Relaxed structures from a DFT study of these cases:
- an O vacancy with added N near the interface of amorphous HfO2 on amorphous Al2O3
- an O vacancy near the interface of amorphous HfO2 on amorphous Al2O3

They can include metastable forms and reference structures, such as a clean host or a free molecule. Learned potentials proposed many of the starting structures, and made any amorphous part.

A periodic cell (Al52Hf40NO157, charge -1), relaxed in HSE06:
250
Lattice="11 0 0 0 11 0 0 0 23.3476" pbc="T T T"
Al 3.314 7.173 0.01
O 0.761 4.53 0.149
Hf 0.046 6.564 0.257
Hf 1.198 9.522 0.324
Hf 4.699 2.298 0.434
O 2.413 0.191 0.502
O 9.675 3.078 0.505
O 3.762 5.463 0.516
O 7.133 7.27 0.607
Hf 8.169 1.844 0.8
Hf 4.514 10.003 0.963
O 1.748 7.63 1.14
Hf 8.058 8.956 1.08
O 10.033 8.22 1.151
O 4.423 7.826 1.324
O 8.59 10.988 1.461
O 7.459 4.982 1.584
O 1.001 1.958 1.67
O 6.308 9.836 1.795
Hf 5.34 5.81 1.859
O 4.39 1.134 1.986
O 5.05 3.747 1.953
O 10.169 5.626 1.999
Hf 0.071 3.781 2.157
O 0.839 9.903 2.311
O 7.035 1.754 2.584
O 3.391 9.926 2.605
Hf 2.339 0.728 2.743
O 1.621 4.431 3.065
Hf 2.885 7.985 3.051
Hf 10.634 8.398 3.147
O 8.422 9.045 3.159
Hf 8.422 5.262 3.328
O 3.881 6.26 3.306
Hf 7.371 10.9 3.381
O 9.536 3.483 3.526
O 6.586 6.457 3.484
Hf 5.293 2.62 3.665
O 1.144 7.244 3.655
O 3.484 1.812 4.124
O 9.403 6.968 4.158
O 7.086 3.953 4.325
O 1.253 0.859 4.429
O 8.962 0.571 4.466
O 4.519 4.216 4.608
Hf 2.616 5.136 4.632
Hf 7.448 7.925 4.726
O 6.351 9.737 4.718
O 3.225 8.534 4.916
O 10.733 9.18 4.972
O 6.46 1.531 5.119
Hf 8.383 2.507 5.056
Hf 10.761 0.12 5.488
O 1.904 3.491 5.566
Hf 5.706 5.546 5.649
O 7.74 6.033 5.738
O 5.757 7.575 5.859
O 1.294 6.054 5.996
Hf 4.625 9.26 6.029
O 4.171 0.244 6.078
Hf 2.627 1.611 6.094
O 10.036 5.074 6.133
Hf 10.482 7.166 6.077
O 10.267 2.08 6.181
O 8.565 8.588 6.216
O 3.794 5.869 6.427
O 1.4 0.005 6.805
O 8.087 3.16 6.909
O 4.334 2.789 6.995
Hf 0.621 4.089 7.006
Hf 5.624 1.21 7.22
O 0.865 8.207 7.275
O 9.882 10.625 7.4
O 7.702 0.807 7.517
O 6.263 4.997 7.514
Hf 8.413 5.095 7.492
Hf 2.481 6.942 7.638
Hf 7.915 9.82 7.578
O 5.877 10.079 7.67
O 1.598 2.383 7.822
O 3.68 8.669 7.82
O 9.561 6.906 7.857
Hf 9.401 1.787 8.097
O 1.562 5.241 8.316
O 10.058 3.791 8.418
Hf 0.633 9.929 8.357
Hf 4.851 4.032 8.63
O 3.888 0.74 8.67
O 5.976 2.356 8.925
O 4.109 5.91 9.295
O 10.979 0.797 9.358
O 8.346 9.215 9.363
Hf 4.288 9.851 9.431
O 8.363 5.459 9.54
Hf 2.243 1.625 9.605
O 3.189 3.47 9.67
O 2.113 10.307 9.725
O 2 7.281 9.754
Hf 9.387 7.317 9.873
O 10.906 8.721 9.893
O 8.841 2.179 9.983
O 5.795 8.469 10.058
Hf 2.205 5.251 10.294
O 5.847 10.946 10.427
Hf 9.587 4.037 10.532
O 0.756 3.845 10.591
O 5.645 3.988 10.784
Hf 5.598 1.89 10.873
Hf 4.584 7.017 10.944
O 10.465 6.067 11.039
Hf 7.23 9.593 11.077
O 3.578 8.844 11.158
Hf 10.227 0.794 11.292
O 3.722 1.491 11.256
Hf 1.491 8.749 11.274
O 8.38 7.885 11.52
O 1.3 1.463 11.56
O 8.273 0.255 11.77
N 3.167 5.969 11.955
O 10.156 2.65 12.089
O 8.27 4.412 12.079
Al 6.539 4.704 12.083
O 6.214 6.45 12.058
O 0.044 10.099 12.105
Al 0.849 3.183 12.231
Al 2.743 1.219 12.736
O 6.499 2.084 12.688
Al 10.711 6.263 12.793
O 1.036 7.467 12.863
Al 7.499 7.323 12.999
O 6.819 9.079 13.015
O 0.519 4.732 13.166
Al 8.16 1.323 13.312
O 2.147 10.525 13.289
O 2.197 2.898 13.381
O 4.285 0.657 13.642
O 9.038 6.338 13.6
Al 2.738 6.624 13.61
O 9.853 0.713 13.691
O 6.585 4.55 13.88
Al 0.368 10.655 13.881
Al 8.378 4.526 13.987
O 3.528 8.223 14.044
Al 5.662 1.552 14.186
O 8.66 2.793 14.3
Al 3.59 10.05 14.288
O 7.045 0.469 14.518
O 4.385 5.869 14.533
Al 1.496 4.093 14.683
Al 6.836 9.704 14.673
O 6.746 7.306 14.764
O 0.858 1.19 14.945
Al 10.236 2.096 14.935
Al 4.883 7.534 15.039
Al 5.387 4.601 15.147
O 1.943 5.841 15.068
O 10.825 9.627 15.224
O 5.189 9.515 15.326
O 5.244 2.777 15.418
O 10.838 3.778 15.416
O 8.23 9.168 15.624
O 8.428 5.181 15.816
O 3.126 10.87 15.803
Al 8.208 7.288 15.886
Al 2.205 1.372 16.047
O 2.418 3.216 15.992
O 9.976 7.065 16.223
O 9.641 1.197 16.335
Al 9.332 10.404 16.349
Al 10.251 5.173 16.453
Al 0.052 8.441 16.506
O 4.298 7.349 16.705
Al 2.285 6.261 16.798
O 5.853 4.88 16.896
Al 4.362 10.321 17.02
Al 5.522 2.392 17.188
O 1.622 7.922 17.154
Al 7.632 4.67 17.347
O 5.346 0.717 17.436
O 7.261 2.854 17.389
O 0.736 5.508 17.361
O 7.36 7.16 17.487
Al 8.519 1.647 17.573
O 10.352 9.688 17.638
O 8.021 10.973 17.614
O 2.497 1.571 17.757
Al 2.539 3.407 17.781
Al 5.618 7.622 17.815
O 3.195 5.183 17.902
O 9.604 4.397 17.968
O 5.513 9.331 18.04
O 2.954 10.083 18.2
O 4.411 3.175 18.423
Al 4.901 4.987 18.456
Al 2.118 8.665 18.681
Al 6.84 10.289 18.682
O 1.178 3.551 18.96
Al 0.166 5.048 19.034
O 9.146 2.058 19.139
O 7.625 5.138 19.082
Al 2.69 0.52 19.246
O 5.322 6.585 19.177
Al 10.697 10.382 19.233
Al 8.009 6.994 19.269
O 9.723 6.913 19.525
O 7.634 8.888 19.489
O 0.86 0.642 19.55
Al 8.828 3.85 19.591
O 0.688 8.999 19.681
O 3.062 7.932 19.942
O 1.118 6.267 19.965
O 6.711 0.443 20.102
Al 1.007 2.311 20.201
O 2.756 1.998 20.295
O 5.356 4.449 20.272
Al 3.978 3.224 20.387
O 9.456 10.789 20.39
Al 8.272 1.288 20.528
Al 0.011 7.57 20.463
O 3.79 10.658 20.529
O 10.273 4.237 20.555
Al 2.695 6.325 20.776
O 7.838 3.048 20.853
Al 5.734 6.106 20.977
O 7.262 7.011 20.99
O 2.987 4.549 21.115
Al 3.987 8.904 21.134
Al 7.249 8.748 21.195
Al 5.287 0.325 21.251
O 5.071 2.261 21.417
O 5.664 9.394 21.537
Al 6.391 3.506 21.637
O 4.329 6.981 21.708
O 0.492 2.431 21.91
Al 9.539 10.641 22.135
O 0.072 8.098 22.173
O 8.482 1.028 22.302
Al 10.383 3.886 22.36
O 6.413 5.115 22.395
O 1.945 6.363 22.421
O 8.382 9.329 22.429
O 9.446 5.549 22.725
O 3.134 8.985 22.771
Al 2.511 4.586 22.89
O 0.073 10.964 22.876
O 5.176 0.41 23.025
O 2.837 2.827 23.225
Al 1.361 1.586 23.281
O 6.624 2.74 23.29
Al 7.781 5.74 23.338

A periodic cell (Al52Hf40O158), relaxed in r2SCAN:
250
Lattice="11 0 0 0 11 0 0 0 23.3476" pbc="T T T"
Al 3.324 7.167 0.045
O 0.787 4.523 0.137
Hf 0.088 6.562 0.186
Hf 1.196 9.496 0.335
Hf 4.721 2.319 0.432
O 2.456 0.154 0.544
O 9.701 3.131 0.524
O 3.772 5.456 0.543
O 7.124 7.264 0.631
Hf 8.2 1.874 0.788
Hf 4.523 10.007 0.98
O 10.097 8.224 1.113
Hf 8.115 8.95 1.081
O 1.713 7.612 1.252
O 4.434 7.807 1.365
O 8.602 10.987 1.413
O 7.582 4.98 1.541
O 0.984 1.913 1.627
Hf 5.489 5.795 1.732
O 6.331 9.817 1.748
O 5.136 3.749 1.93
O 4.425 1.135 2.002
O 10.338 5.706 2.039
Hf 0.124 3.74 2.094
O 0.901 9.871 2.344
O 7.09 1.765 2.555
Hf 2.327 0.665 2.705
O 3.495 9.888 2.751
O 1.761 4.263 2.98
Hf 10.903 8.106 3.025
O 8.481 9.028 3.121
Hf 3.117 7.923 3.177
Hf 8.535 5.272 3.309
Hf 7.377 10.878 3.308
O 4.167 6.226 3.408
O 6.723 6.491 3.384
O 9.596 3.477 3.479
Hf 5.311 2.533 3.614
O 1.446 6.989 3.695
O 3.471 1.724 4.104
O 9.58 6.972 4.133
O 7.092 3.936 4.228
O 9.002 0.472 4.345
O 1.201 0.911 4.338
O 4.5 4.096 4.529
Hf 2.627 5.063 4.515
O 6.354 9.661 4.595
Hf 7.602 7.95 4.675
Hf 8.438 2.421 4.927
O 10.954 9.019 4.855
O 6.532 1.431 5.018
Hf 5.83 5.532 5.23
O 3.322 8.194 5.21
Hf 10.777 10.996 5.341
O 7.94 5.948 5.467
O 1.904 3.57 5.672
O 5.917 7.494 5.801
Hf 2.599 1.571 5.969
O 10.224 1.92 6.018
O 1.458 6.079 6.02
Hf 4.835 9.257 6.038
O 4.165 0.138 6.14
Hf 10.641 7.241 6.086
O 10.267 5.138 6.173
O 8.699 8.543 6.222
O 3.992 5.607 6.419
O 4.319 2.576 6.688
O 1.423 10.987 6.66
O 8.245 3.175 6.77
O 6.399 4.929 7.092
Hf 5.732 1.145 7.233
Hf 0.856 4.333 7.26
Hf 8.49 5.108 7.258
Hf 2.787 7.052 7.26
O 1.063 8.23 7.296
O 10.014 10.576 7.302
O 6.159 9.966 7.461
O 7.83 0.798 7.564
Hf 8.129 9.802 7.647
O 1.442 2.442 7.817
Hf 4.743 4.128 7.892
O 9.795 6.938 7.912
O 3.885 8.626 7.898
Hf 9.557 1.818 7.965
Hf 0.776 9.992 8.31
O 10.062 3.927 8.461
O 2.119 5.498 8.496
O 6.077 2.744 8.683
O 4.613 0.68 8.823
O 8.046 5.8 9.221
O 10.905 0.786 9.326
O 3.6 3.118 9.278
O 4.716 5.737 9.311
O 2.294 10.719 9.283
O 8.557 9.288 9.506
Hf 2.008 1.773 9.684
Hf 4.286 9.77 9.663
O 8.736 2.129 9.831
Hf 9.597 7.371 9.871
O 0.276 8.555 9.946
O 5.87 8.35 10.069
Hf 6.371 6.382 10.345
Hf 5.227 1.994 10.447
Hf 9.034 4.062 10.396
Hf 3.136 4.907 10.484
O 1.528 3.671 10.59
O 5.707 10.839 10.821
O 10.213 5.784 10.975
O 3.463 1.327 11.113
O 3.132 9.02 11.051
Hf 10.01 0.969 11.239
O 7.307 4.414 11.228
Hf 7.228 9.611 11.161
O 4.734 3.921 11.273
O 8.079 7.539 11.317
O 1.04 1.368 11.55
Hf 1.257 8.945 11.746
O 8.111 0.371 11.754
O 10.095 3.018 11.75
O 2.966 6.076 12.015
O 10.7 10.17 12.098
Al 0.827 3.237 12.152
O 6.026 6.27 12.274
Al 5.976 4.275 12.516
Al 2.589 1.09 12.629
O 6.217 2.319 12.556
Al 10.664 6.002 12.744
O 0.607 7.476 12.811
Al 7.402 7.116 13.106
O 7.041 9.014 13.062
Al 7.822 1.447 13.211
O 0.737 4.679 13.158
O 2.04 2.622 13.306
O 1.905 10.459 13.302
O 9.811 1.003 13.486
O 8.96 6.037 13.476
O 4.082 0.662 13.582
Al 3.13 6.616 13.658
O 4.215 3.744 13.903
Al 0.131 10.834 13.904
O 3.492 8.324 14.035
Al 5.264 1.878 14.085
O 8.483 2.847 14.052
O 6.705 4.59 14.128
O 6.769 0.584 14.346
Al 3.507 10.106 14.31
Al 2.366 4.02 14.352
Al 8.465 4.55 14.481
O 4.605 6.116 14.543
Al 6.797 9.848 14.639
Al 10.064 2.266 14.851
O 6.783 7.402 14.856
O 2.205 5.789 14.978
O 0.657 1.24 15.059
Al 4.932 7.725 15.135
Al 5.262 4.548 15.161
O 10.614 9.745 15.18
O 10.171 4.042 15.291
O 5.157 9.594 15.334
O 5.358 2.652 15.697
O 8.066 9.355 15.777
O 3.066 10.911 15.828
O 2.339 3.197 15.95
Al 2.076 1.382 16.067
O 8.277 5.438 16.082
Al 8.097 7.476 16.075
O 9.394 1.347 16.224
O 9.885 7.231 16.251
Al 9.206 10.551 16.432
Al 10.149 5.337 16.529
Al 10.992 8.589 16.465
Al 2.282 6.318 16.711
O 4.186 7.449 16.747
O 5.713 4.969 16.965
O 1.561 7.997 17.083
Al 4.3 10.373 17.084
O 0.729 5.575 17.273
Al 5.544 2.353 17.386
Al 7.424 4.838 17.492
O 7.231 2.995 17.637
O 7.227 7.264 17.626
O 10.337 9.838 17.618
O 5.346 0.68 17.745
Al 8.519 1.8 17.65
Al 2.529 3.423 17.736
O 8.005 0.129 17.766
O 2.487 1.595 17.76
O 3.127 5.202 17.855
Al 5.481 7.654 17.914
O 9.68 4.517 18.089
O 5.425 9.352 18.085
O 2.899 10.126 18.227
O 4.343 3.197 18.505
Al 4.779 5.011 18.498
Al 2.086 8.681 18.649
Al 6.694 10.436 18.699
O 1.207 3.574 18.936
Al 0.232 5.057 18.981
O 9.241 2.14 19.196
O 7.637 5.271 19.198
Al 10.676 10.439 19.238
Al 2.655 0.557 19.28
O 5.182 6.592 19.252
Al 7.951 7.141 19.352
O 0.832 0.695 19.548
O 7.508 9.008 19.543
Al 8.862 3.955 19.633
O 9.646 7.128 19.592
O 0.68 9.059 19.654
O 1.092 6.321 19.944
O 3.023 7.981 19.959
O 6.698 0.518 20.205
Al 0.958 2.358 20.196
O 5.356 4.459 20.316
O 2.71 2.015 20.355
Al 3.943 3.233 20.414
O 9.45 10.817 20.407
Al 8.3 1.339 20.541
Al 0.006 7.652 20.454
O 10.342 4.278 20.587
O 3.765 10.687 20.571
Al 2.672 6.368 20.779
O 7.86 3.118 20.875
Al 5.699 6.132 21.012
O 2.963 4.585 21.113
O 7.198 7.089 21.069
Al 7.198 8.84 21.246
Al 3.951 8.938 21.165
Al 5.262 0.367 21.3
O 5.039 2.293 21.468
Al 6.384 3.534 21.639
O 4.298 7.007 21.746
O 5.609 9.432 21.653
O 0.479 2.424 21.921
Al 9.567 10.672 22.144
O 0.144 8.153 22.171
O 8.55 1.087 22.309
Al 10.409 3.88 22.351
O 1.95 6.382 22.448
O 8.408 9.355 22.439
O 6.369 5.143 22.465
O 9.475 5.582 22.712
O 3.108 8.969 22.827
Al 2.53 4.576 22.895
O 0.125 10.98 22.876
O 5.182 0.436 23.072
Al 1.373 1.539 23.244
O 2.843 2.814 23.231
O 6.653 2.749 23.277
Al 7.814 5.78 23.286
